First-principles data

Cs₄Cu₄S₅ (space group Cmmm) by r²SCAN -> share of S p in the states at the Fermi level 56 %